Relaxed structures from a DFT study of these cases:
- interstitial Br in VSi2 (P6222); Br takes a site of Si and pushes that atom out
- a neutral Si vacancy in VSi2 (P6222)
- Br trapped at a vacancy of Si in VSi2 (P6222)
- a neutral V vacancy in VSi2 (P6222)
- Br trapped at a vacancy of V in VSi2 (P6222)
- Br migration by the interstitial mechanism in VSi2 (P6222); at rest Br takes a site of Si and pushes that atom out

They can include metastable forms, forms that only their symmetry keeps from distorting, and reference structures, such as a clean host or a free molecule. Many lattices were held, and may come from another functional. Learned potentials proposed many of the starting structures, and made any amorphous part.

A supercell (1 Br, 108 Si and 53 V atoms), relaxed in r2SCAN:
162
Lattice="0 0 12.6569 13.5951 0 0 -6.7976 11.7737 0" pbc="T T T"
Si -3.247 11.188 0.815
Si 10.163 0.634 1.049
Si 1.15 0.695 1.01
V 3.404 1.962 1.021
Si -1.153 4.556 1.044
V -3.389 5.87 1.039
V 1.143 5.884 1.049
Si -1.086 7.197 1.042
Si -3.37 8.474 1.021
Si 1.131 8.471 1.022
V -1.107 9.798 1.02
Si 1.165 11.126 1.048
Si 5.695 11.146 1.049
Si 5.667 0.647 1.064
V -1.125 1.961 1.06
V 7.936 1.96 1.05
Si 1.174 3.286 1.056
Si 5.691 3.285 1.053
Si 10.231 3.279 1.053
Si 3.375 4.562 1.058
Si 7.904 4.55 1.053
V 5.674 5.888 1.058
Si 3.437 7.207 1.052
Si 7.971 7.196 1.056
Si 5.644 8.493 1.062
V -5.616 9.824 1.123
V 3.397 9.807 1.052
Si 4.589 1.418 3.137
Si 0.097 9.034 3.142
Br -4.237 11.063 3.1
V 6.791 0.002 3.17
Si -0.008 1.271 3.185
Si 9.061 1.272 3.164
Si 2.264 2.627 3.168
Si 11.336 2.627 3.17
Si 6.807 2.654 3.167
V -0.005 3.921 3.16
V 9.062 3.882 3.167
V 4.536 3.953 3.173
Si -2.247 5.166 3.16
Si 2.265 5.173 3.165
Si 6.777 5.185 3.172
Si 9.067 6.351 3.167
Si 0.007 6.527 3.16
Si 4.526 6.555 3.167
V -2.255 7.787 3.164
V 2.271 7.828 3.162
V 6.787 7.819 3.173
Si -4.542 8.668 3.17
Si 4.507 9.103 3.169
Si -1.948 10.265 3.206
Si 2.263 10.496 3.162
Si 6.634 10.456 3.172
V 4.514 11.77 3.16
V -3.448 9.822 5.219
Si 7.949 0.639 5.278
Si 3.342 0.723 5.344
Si 12.441 0.657 5.287
V 1.117 1.964 5.304
V 5.646 1.967 5.275
V 10.178 1.962 5.281
Si -1.165 3.282 5.278
Si 3.355 3.301 5.277
Si 7.894 3.286 5.287
Si 10.219 4.549 5.28
Si 1.149 4.559 5.273
Si 5.683 4.566 5.288
V -1.141 5.885 5.273
V 3.387 5.89 5.278
V 7.917 5.876 5.291
Si -3.445 7.195 5.279
Si 1.101 7.204 5.274
Si 5.619 7.205 5.286
Si -1.103 8.48 5.274
Si 3.412 8.481 5.283
Si 7.908 8.505 5.306
V 1.123 9.809 5.272
V 5.637 9.807 5.301
Si 3.352 11.13 5.28
Si -1.2 11.169 5.293
Si -5.766 11.172 5.38
Si 5.628 0.647 7.386
Si 10.157 0.636 7.389
Si 1.097 0.669 7.428
V 3.398 1.982 7.414
V 7.92 1.959 7.387
V 12.449 1.966 7.399
Si 1.154 3.3 7.392
Si 5.686 3.289 7.391
Si 10.216 3.282 7.388
Si -1.172 4.564 7.385
Si 3.367 4.572 7.39
Si 7.895 4.559 7.392
V 1.126 5.889 7.382
V 5.66 5.887 7.393
V 10.19 5.889 7.381
Si -1.118 7.21 7.38
Si 3.421 7.21 7.39
Si 7.953 7.207 7.392
Si -3.438 8.496 7.378
Si 1.099 8.486 7.38
Si 5.628 8.485 7.4
V -1.142 9.815 7.368
V 3.395 9.809 7.386
V 7.912 9.809 7.415
Si -3.382 11.128 7.381
Si 1.149 11.129 7.381
Si 5.686 11.139 7.4
V 6.797 0.003 9.488
V 11.32 0.003 9.499
Si -0.014 1.276 9.501
Si 4.546 1.281 9.478
Si 9.058 1.278 9.494
Si 2.259 2.666 9.493
Si 6.798 2.654 9.495
Si 11.32 2.652 9.496
V -0.007 3.928 9.49
V 4.53 3.93 9.498
V 9.059 3.924 9.495
Si -2.273 5.201 9.491
Si 2.261 5.21 9.493
Si 6.795 5.203 9.498
Si -0.008 6.576 9.485
Si 4.53 6.578 9.499
Si 9.058 6.57 9.493
V -2.273 7.847 9.487
V 6.795 7.85 9.502
V 2.262 7.854 9.491
Si -4.541 9.111 9.488
Si -0.006 9.127 9.482
Si 4.529 9.129 9.499
Si -2.266 10.499 9.476
Si 2.262 10.498 9.491
Si 6.788 10.499 9.507
V -4.54 11.768 9.484
Si 3.401 0.71 11.51
Si 7.958 0.636 11.6
Si 12.49 0.641 11.605
V 1.123 1.975 11.578
V 5.667 1.963 11.595
V 10.197 1.957 11.601
Si -1.161 3.282 11.599
Si 3.369 3.306 11.598
Si 7.903 3.282 11.601
Si 1.155 4.565 11.599
Si 5.694 4.565 11.604
Si 10.224 4.553 11.599
V -1.133 5.879 11.593
V 3.399 5.887 11.604
V 7.929 5.888 11.607
Si -3.43 7.197 11.592
Si 1.105 7.201 11.587
Si 5.64 7.212 11.608
Si -1.101 8.475 11.582
Si 3.425 8.486 11.601
Si 7.961 8.501 11.618
V -3.397 9.797 11.554
V 1.129 9.809 11.592
V 5.663 9.814 11.612
Si -5.691 11.126 11.607
Si -1.159 11.133 11.583
Si 3.37 11.129 11.603

A supercell (1 Br, 108 Si and 53 V atoms), relaxed in r2SCAN:
162
Lattice="0 0 12.6569 13.5951 0 0 -6.7976 11.7737 0" pbc="T T T"
Br 1.143 0.712 1.033
V 3.38 1.994 1.014
Si 10.216 3.291 1.044
Si 1.186 3.442 1.048
V -3.393 5.875 1.046
V 1.149 5.918 1.048
Si -1.087 7.21 1.048
Si -3.387 8.462 1.035
Si 1.124 8.493 1.042
V -1.112 9.812 1.047
Si -3.255 11.088 1.026
Si 5.557 11.065 1.041
Si 5.654 0.661 1.051
Si 10.154 0.65 1.061
V -1.12 1.968 1.056
V 7.93 1.964 1.057
Si 5.7 3.298 1.053
Si -1.168 4.573 1.05
Si 3.401 4.595 1.053
Si 7.902 4.558 1.053
V 5.674 5.894 1.055
Si 3.435 7.221 1.051
Si 7.978 7.198 1.067
Si 5.646 8.474 1.056
V -5.592 9.837 1.105
V 3.388 9.808 1.056
Si 1.157 11.135 1.056
Si 4.5 1.31 3.128
V 11.36 0.025 3.167
Si 9.051 1.28 3.173
Si 6.782 2.643 3.165
Si 2.27 2.735 3.194
Si 11.293 2.67 3.16
V -0.006 3.937 3.162
V 4.529 3.939 3.169
V 9.057 3.904 3.167
Si -2.256 5.196 3.169
Si 2.269 5.219 3.166
Si 6.784 5.19 3.169
Si 9.065 6.45 3.17
Si 0.002 6.555 3.166
Si 4.537 6.57 3.166
V -2.25 7.791 3.167
V 2.274 7.846 3.168
V 6.8 7.826 3.167
Si -4.519 8.844 3.164
Si 0.042 9.082 3.161
Si 4.528 9.114 3.167
Si -2.102 10.349 3.204
Si 2.269 10.5 3.165
Si 6.741 10.453 3.158
V -0.024 11.772 3.173
Si -0.121 1.419 3.336
Si -4.388 11.205 3.287
V -3.443 9.817 5.223
Si 7.946 0.639 5.279
Si 12.445 0.645 5.333
Si 3.354 0.693 5.307
V 1.137 1.989 5.324
V 5.63 1.955 5.26
V 10.18 1.966 5.282
Si -1.166 3.29 5.289
Si 3.37 3.308 5.292
Si 7.889 3.282 5.28
Si 1.159 4.572 5.281
Si 5.684 4.565 5.28
Si 10.215 4.555 5.281
V -1.135 5.886 5.279
V 3.397 5.901 5.277
V 7.922 5.873 5.283
Si -3.439 7.198 5.273
Si 1.108 7.215 5.277
Si 5.634 7.207 5.279
Si -1.103 8.482 5.274
Si 3.427 8.493 5.28
Si 7.931 8.474 5.295
V 1.131 9.815 5.273
V 5.673 9.825 5.27
Si -1.179 11.142 5.297
Si 3.361 11.138 5.274
Si -5.717 11.162 5.345
Si 5.627 0.647 7.386
Si 10.159 0.64 7.389
Si 1.106 0.665 7.421
V 3.398 1.978 7.404
V 7.924 1.961 7.385
V 12.456 1.967 7.405
Si 1.161 3.31 7.4
Si 5.689 3.287 7.384
Si 10.223 3.286 7.389
Si -1.163 4.571 7.391
Si 3.373 4.579 7.391
Si 7.899 4.558 7.388
V -3.397 5.89 7.383
V 1.131 5.897 7.386
V 5.665 5.889 7.388
Si -1.109 7.215 7.383
Si 3.427 7.218 7.386
Si 7.958 7.203 7.388
Si -3.428 8.493 7.376
Si 1.104 8.493 7.383
Si 5.636 8.487 7.384
V -1.133 9.816 7.38
V 3.401 9.816 7.383
V 7.931 9.808 7.388
Si -3.37 11.13 7.375
Si 1.154 11.135 7.384
Si 5.686 11.132 7.391
V 2.274 0.001 9.479
V 6.796 0.002 9.492
V 11.328 0.002 9.495
Si 0.002 1.286 9.504
Si 4.538 1.286 9.489
Si 9.061 1.282 9.495
Si 2.267 2.659 9.501
Si 6.798 2.654 9.494
Si 11.325 2.655 9.5
V -0.005 3.929 9.498
V 4.53 3.93 9.496
V 9.06 3.926 9.494
Si -2.269 5.204 9.492
Si 2.269 5.213 9.488
Si 6.799 5.203 9.493
Si -0.004 6.581 9.489
Si 4.534 6.58 9.492
Si 9.062 6.572 9.492
V 6.799 7.846 9.491
V -2.269 7.851 9.489
V 2.268 7.857 9.492
Si -4.534 9.117 9.488
Si -0.003 9.13 9.489
Si 4.529 9.123 9.493
Si -2.269 10.499 9.485
Si 2.265 10.5 9.491
Si 6.773 10.479 9.451
Si -5.686 11.023 11.463
Si 3.456 0.64 11.566
Si 7.956 0.643 11.602
Si 12.464 0.638 11.588
V 1.124 1.985 11.613
V 5.665 1.968 11.602
V 10.196 1.964 11.605
Si -1.168 3.297 11.607
Si 3.372 3.311 11.601
Si 7.902 3.284 11.602
Si 1.153 4.601 11.579
Si 5.697 4.569 11.6
Si 10.222 4.564 11.596
V -1.135 5.891 11.596
V 3.401 5.899 11.598
V 7.932 5.89 11.605
Si -3.42 7.2 11.593
Si 1.104 7.223 11.592
Si 5.641 7.212 11.598
Si -1.105 8.488 11.594
Si 3.431 8.495 11.601
Si 7.965 8.466 11.62
V -3.403 9.811 11.593
V 1.13 9.818 11.596
V 5.684 9.814 11.601
Si -1.158 11.133 11.597
Si 3.365 11.138 11.602
